DFT results

an isolated pair of neutral Sr and Xe atoms, lowest electronic state found, spin-unrestricted | scalar-relativistic ωB97M-V (remark: unlike r2SCAN's) | Nα − Nβ at R = 0.4 Å 0.00 | Nα − Nβ at R = 0.5 Å 2 | Nα − Nβ at R = 1.3 Å 2
isolated neutral Y–Xe atom pair, unrestricted formalism, lowest electronic state obtained | scalar-relativistic r²SCAN (remark: spin-contaminated, so the true ground state's may differ) | Nα − Nβ at R = 2.2 Å 1 | Nα − Nβ at R = 2.4 Å 1 | Nα − Nβ at R = 2.6 Å 1 | Nα − Nβ at R = 2.8 Å 1 | Nα − Nβ at R = 3 Å 1 | Nα − Nβ at R = 3.25 Å 1
isolated neutral Lu–Os atom pair, unrestricted formalism, lowest electronic state obtained | scalar-relativistic PBE0 (remark: unlike r2SCAN's) | Nα − Nβ at R = 0.45 Å 3 | Nα − Nβ at R = 0.5 Å 3
isolated neutral N–N atom pair, unrestricted formalism, lowest electronic state obtained | scalar-relativistic CCSD(T) (remark: unlike r2SCAN's) | Nα − Nβ at R = 0.05 Å 0.00 | Nα − Nβ at R = 0.25 Å 0.00
isolated neutral Sr–I atom pair, unrestricted formalism, lowest electronic state obtained | scalar-relativistic MP2 (remark: unlike r2SCAN's) | Nα − Nβ at R = 1.4 Å 1
isolated neutral F–Nb atom pair, unrestricted formalism, lowest electronic state obtained | scalar-relativistic r²SCAN | Nα − Nβ at R = 0.2 Å 0.00 | Nα − Nβ at R = 0.25 Å 0.00 | Nα − Nβ at R = 0.3 Å 0.00 | Nα − Nβ at R = 0.35 Å 0.00 | Nα − Nβ at R = 0.4 Å 0.00 | Nα − Nβ at R = 0.45 Å 0.00
isolated neutral Cu–Hg atom pair, unrestricted formalism, lowest electronic state obtained | scalar-relativistic r²SCAN | Nα − Nβ at R = 0.35 Å 3 | Nα − Nβ at R = 0.4 Å 3 | Nα − Nβ at R = 0.45 Å 1 | Nα − Nβ at R = 0.5 Å 1 | Nα − Nβ at R = 0.6 Å 1 | Nα − Nβ at R = 0.7 Å 1
isolated neutral Sc–Sc atom pair, unrestricted formalism, lowest electronic state obtained | scalar-relativistic PBE0 (remark: unlike r2SCAN's) | Nα − Nβ at R = 0.9 Å 2 | Nα − Nβ at R = 1.5 Å 0.00 | Nα − Nβ at R = 1.6 Å 0.00 | Nα − Nβ at R = 2 Å 0.00
isolated neutral Li–V atom pair, unrestricted formalism, lowest electronic state obtained | scalar-relativistic CCSD(T) (remark: unlike r2SCAN's) | Nα − Nβ at R = 0.2 Å 0.00 | Nα − Nβ at R = 0.25 Å 0.00 | Nα − Nβ at R = 0.3 Å 0.00 | Nα − Nβ at R = 1.1 Å 0.00 | Nα − Nβ at R = 1.2 Å 0.00 | Nα − Nβ at R = 1.3 Å 4
atomic Ne (isolated, charge 0), lowest unrestricted SCF solution found | scalar-relativistic r²SCAN | net number of unpaired spins 0.00 | highest occupied orbital energy -13.97 eV
isolated neutral V–Zn atom pair, unrestricted formalism, lowest electronic state obtained | scalar-relativistic r²SCAN | Nα − Nβ at R = 1.2 Å 5 | Nα − Nβ at R = 1.3 Å 5 | Nα − Nβ at R = 1.4 Å 5 | Nα − Nβ at R = 1.5 Å 5 | Nα − Nβ at R = 1.6 Å 5 | Nα − Nβ at R = 1.8 Å 5
isolated neutral Cl–V atom pair, unrestricted formalism, lowest electronic state obtained | scalar-relativistic r²SCAN | Nα − Nβ at R = 0.5 Å 2 | Nα − Nβ at R = 0.6 Å 2 | Nα − Nβ at R = 0.7 Å 2 | Nα − Nβ at R = 0.8 Å 4 | Nα − Nβ at R = 0.9 Å 4 | Nα − Nβ at R = 1 Å 4
isolated neutral H–Rb atom pair, unrestricted formalism, lowest electronic state obtained | scalar-relativistic r²SCAN | Nα − Nβ at R = 0.05 Å 0.00 | Nα − Nβ at R = 0.07 Å 0.00 | Nα − Nβ at R = 0.1 Å 0.00 | Nα − Nβ at R = 0.125 Å 0.00 | Nα − Nβ at R = 0.15 Å 0.00 | Nα − Nβ at R = 0.2 Å 0.00
isolated neutral Ar–Ge atom pair, unrestricted formalism, lowest electronic state obtained | scalar-relativistic r²SCAN | Nα − Nβ at R = 1.8 Å 2 | Nα − Nβ at R = 2 Å 2 | Nα − Nβ at R = 2.2 Å 2 | Nα − Nβ at R = 2.4 Å 2 | Nα − Nβ at R = 2.6 Å 2 | Nα − Nβ at R = 2.8 Å 2
an isolated pair of neutral V and Lu atoms, lowest electronic state found, spin-unrestricted | scalar-relativistic r²SCAN (remark: spin-contaminated, so the true ground state's may differ) | Nα − Nβ at R = 1.3 Å 0.00 | Nα − Nβ at R = 1.4 Å 0.00 | Nα − Nβ at R = 1.5 Å 0.00 | Nα − Nβ at R = 1.6 Å 0.00 | Nα − Nβ at R = 2 Å 4
isolated neutral F–Cr atom pair, unrestricted formalism, lowest electronic state obtained | scalar-relativistic CCSD(T) (remark: unlike r2SCAN's) | Nα − Nβ at R = 1.1 Å 1
an isolated pair of neutral B and Nb atoms, lowest electronic state found, spin-unrestricted | scalar-relativistic Hartree-Fock (remark: unlike r2SCAN's) | Nα − Nβ at R = 0.7 Å 2 | Nα − Nβ at R = 0.8 Å 2 | Nα − Nβ at R = 0.9 Å 2
isolated neutral Mn–Ir atom pair, unrestricted formalism, lowest electronic state obtained | scalar-relativistic Hartree-Fock (remark: unlike r2SCAN's) | Nα − Nβ at R = 0.6 Å 6 | Nα − Nβ at R = 1.5 Å 4 | Nα − Nβ at R = 2 Å 4
isolated neutral Cr–Ge atom pair, unrestricted formalism, lowest electronic state obtained | scalar-relativistic r²SCAN | Nα − Nβ at R = 0.6 Å 0.00 | Nα − Nβ at R = 0.7 Å 0.00 | Nα − Nβ at R = 0.8 Å 0.00 | Nα − Nβ at R = 0.9 Å 0.00 | Nα − Nβ at R = 1 Å 0.00 | Nα − Nβ at R = 1.1 Å 2
isolated neutral Ar–Pt atom pair, unrestricted formalism, lowest electronic state obtained | scalar-relativistic PBE0 (remark: unlike r2SCAN's) | Nα − Nβ at R = 2.4 Å 0.00
an isolated pair of neutral S and Tc atoms, lowest electronic state found, spin-unrestricted | scalar-relativistic Hartree-Fock (remark: unlike r2SCAN's) | Nα − Nβ at R = 0.7 Å 3 | Nα − Nβ at R = 1.2 Å 3 | Nα − Nβ at R = 1.3 Å 5 | Nα − Nβ at R = 1.4 Å 5 | Nα − Nβ at R = 1.5 Å 5
isolated neutral Cl–Sr atom pair, unrestricted formalism, lowest electronic state obtained | scalar-relativistic r²SCAN | Nα − Nβ at R = 1.8 Å 1 | Nα − Nβ at R = 2 Å 1 | Nα − Nβ at R = 2.2 Å 1
an isolated pair of neutral Nb and Ba atoms, lowest electronic state found, spin-unrestricted | scalar-relativistic CCSD(T) (remark: unlike r2SCAN's) | Nα − Nβ at R = 2.2 Å 1
isolated neutral Na–Ba atom pair, unrestricted formalism, lowest electronic state obtained | scalar-relativistic r²SCAN | Nα − Nβ at R = 0.2 Å 1 | Nα − Nβ at R = 0.25 Å 1 | Nα − Nβ at R = 0.3 Å 1 | Nα − Nβ at R = 0.35 Å 1 | Nα − Nβ at R = 0.4 Å 1 | Nα − Nβ at R = 0.45 Å 3